First-principles data

crystal & space group & case & method & electron affinity [eV] \\
\hline
Cu2SrSiS4 (100) & I-42m & 6.1 Å film & r2SCAN meta-GGA & 3.32 \\